{"compound": "beta-silicon nitride", "system": "lanthanum replacing silicon, charge state -1, off-site La (interstitial–vacancy-like), free-carrier scattering neglected, defect concentration 1×10²⁰ cm⁻³", "method": "PBEsol (partly with r²SCAN force constants) + T-matrix and Boltzmann transport", "remark": "the same calculation in r2SCAN missed its lab check on dopants that give free carriers; the defect's scattering is probably a little low; this method makes the pure crystal's conductivity far too high", "mean phonon-defect scattering rate τ⁻¹ at a frequency of 2 THz [ns⁻¹]": 30, "mean phonon-defect scattering rate τ⁻¹ at a frequency of 3 THz [ns⁻¹]": 140, "mean phonon-defect scattering rate τ⁻¹ at a frequency of 4 THz [ns⁻¹]": 62, "mean phonon-defect scattering rate τ⁻¹ at a frequency of 6 THz [ns⁻¹]": 200, "mean phonon-defect scattering rate τ⁻¹ at a frequency of 8 THz [ns⁻¹]": 250, "mean phonon-defect scattering rate τ⁻¹ at a frequency of 12 THz [ns⁻¹]": 200}
{"compound": "4H-SiC", "space_group": "P63mc", "system": "Ir on Si's site, 4H polytype, hexagonal (h) Si site, charge +1, no free-carrier scattering, 1e20 defects/cm³", "method": "r²SCAN + T-matrix and Boltzmann transport", "remark": "this method missed its lab check on dopants that give free carriers; the defect's scattering is probably a little low", "mean phonon-defect scattering rate τ⁻¹ at a frequency of 2 THz [ns⁻¹]": 5.6, "mean phonon-defect scattering rate τ⁻¹ at a frequency of 3 THz [ns⁻¹]": 230, "mean phonon-defect scattering rate τ⁻¹ at a frequency of 4 THz [ns⁻¹]": 390, "mean phonon-defect scattering rate τ⁻¹ at a frequency of 6 THz [ns⁻¹]": 64, "mean phonon-defect scattering rate τ⁻¹ at a frequency of 8 THz [ns⁻¹]": 59, "mean phonon-defect scattering rate τ⁻¹ at a frequency of 12 THz [ns⁻¹]": 83}
{"compound": "rock-salt magnesium oxide", "system": "cerium replacing magnesium, 1E20 defects/cc, defect charge +2, free-carrier scattering off", "method": "HSE06 (partly with r²SCAN force constants) + T-matrix and Boltzmann transport", "remark": "the same calculation in r2SCAN missed its lab check on dopants that give free carriers; the defect's scattering is probably a little low", "mean phonon-defect scattering rate τ⁻¹ at a frequency of 2 THz [ns⁻¹]": 3.0, "mean phonon-defect scattering rate τ⁻¹ at a frequency of 3 THz [ns⁻¹]": 32, "mean phonon-defect scattering rate τ⁻¹ at a frequency of 4 THz [ns⁻¹]": 370, "mean phonon-defect scattering rate τ⁻¹ at a frequency of 6 THz [ns⁻¹]": 120, "mean phonon-defect scattering rate τ⁻¹ at a frequency of 8 THz [ns⁻¹]": 150, "mean phonon-defect scattering rate τ⁻¹ at a frequency of 12 THz [ns⁻¹]": 230}
{"compound": "wurtzite aluminum nitride", "system": "tin replacing aluminum, 1E20 defects/cc, defect charge -1, free-carrier scattering off", "method": "r²SCAN + T-matrix and Boltzmann transport", "remark": "this method missed its lab check on dopants that give free carriers; the defect's scattering is probably a little low", "mean phonon-defect scattering rate τ⁻¹ at a frequency of 2 THz [ns⁻¹]": 48, "mean phonon-defect scattering rate τ⁻¹ at a frequency of 3 THz [ns⁻¹]": 110, "mean phonon-defect scattering rate τ⁻¹ at a frequency of 4 THz [ns⁻¹]": 190, "mean phonon-defect scattering rate τ⁻¹ at a frequency of 6 THz [ns⁻¹]": 120, "mean phonon-defect scattering rate τ⁻¹ at a frequency of 8 THz [ns⁻¹]": 130, "mean phonon-defect scattering rate τ⁻¹ at a frequency of 12 THz [ns⁻¹]": 150}
{"compound": "corundum (alumina)", "system": "indium replacing aluminum, neutral, defect concentration 1 × 10²⁰ cm⁻³", "method": "PBEsol (partly with r²SCAN force constants) + T-matrix and Boltzmann transport", "remark": "the same calculation in r2SCAN missed its lab check", "mean phonon-defect scattering rate τ⁻¹ at a frequency of 2 THz [ns⁻¹]": 1.5, "mean phonon-defect scattering rate τ⁻¹ at a frequency of 3 THz [ns⁻¹]": 18, "mean phonon-defect scattering rate τ⁻¹ at a frequency of 4 THz [ns⁻¹]": 260, "mean phonon-defect scattering rate τ⁻¹ at a frequency of 6 THz [ns⁻¹]": 110, "mean phonon-defect scattering rate τ⁻¹ at a frequency of 8 THz [ns⁻¹]": 88, "mean phonon-defect scattering rate τ⁻¹ at a frequency of 12 THz [ns⁻¹]": 110}
{"compound": "wurtzite beryllium oxide", "space_group": "P6_3mc", "system": "lithium replacing beryllium, 1E20 defects/cc, defect charge -1, free-carrier scattering off", "method": "HSE06 (partly with r²SCAN force constants) + T-matrix and Boltzmann transport", "remark": "the same calculation in r2SCAN missed its lab check on dopants that give free carriers; the defect's scattering is probably a little low", "mean phonon-defect scattering rate τ⁻¹ at a frequency of 3 THz [ns⁻¹]": 0.29, "mean phonon-defect scattering rate τ⁻¹ at a frequency of 4 THz [ns⁻¹]": 0.97, "mean phonon-defect scattering rate τ⁻¹ at a frequency of 6 THz [ns⁻¹]": 6.4, "mean phonon-defect scattering rate τ⁻¹ at a frequency of 8 THz [ns⁻¹]": 35, "mean phonon-defect scattering rate τ⁻¹ at a frequency of 12 THz [ns⁻¹]": 68, "mean phonon-defect scattering rate τ⁻¹ at a frequency of 16 THz [ns⁻¹]": 55}
{"compound": "rutile GeO2", "space_group": "P42/mnm", "system": "Sb on Ge's site, charge +1, no free-carrier scattering, 1e20 defects/cm³", "method": "PBEsol (partly with r²SCAN force constants) + T-matrix and Boltzmann transport", "remark": "the same calculation in r2SCAN missed its lab check on dopants that give free carriers; the defect's scattering is probably a little low", "mean phonon-defect scattering rate τ⁻¹ at a frequency of 1.5 THz [ns⁻¹]": 0.18, "mean phonon-defect scattering rate τ⁻¹ at a frequency of 2 THz [ns⁻¹]": 0.56, "mean phonon-defect scattering rate τ⁻¹ at a frequency of 3 THz [ns⁻¹]": 3.8, "mean phonon-defect scattering rate τ⁻¹ at a frequency of 4 THz [ns⁻¹]": 41, "mean phonon-defect scattering rate τ⁻¹ at a frequency of 6 THz [ns⁻¹]": 26, "mean phonon-defect scattering rate τ⁻¹ at a frequency of 8 THz [ns⁻¹]": 31}
{"compound": "aluminum antimonide", "space_group": "F-43m", "system": "indium replacing aluminum, neutral, defect concentration 1 × 10²⁰ cm⁻³", "method": "HSE06 (partly with r²SCAN force constants) + T-matrix and Boltzmann transport", "remark": "the same calculation in r2SCAN missed its lab check", "mean phonon-defect scattering rate τ⁻¹ at a frequency of 0.5 THz [ns⁻¹]": 0.041, "mean phonon-defect scattering rate τ⁻¹ at a frequency of 1 THz [ns⁻¹]": 1.5, "mean phonon-defect scattering rate τ⁻¹ at a frequency of 1.5 THz [ns⁻¹]": 75, "mean phonon-defect scattering rate τ⁻¹ at a frequency of 2 THz [ns⁻¹]": 51, "mean phonon-defect scattering rate τ⁻¹ at a frequency of 3 THz [ns⁻¹]": 27}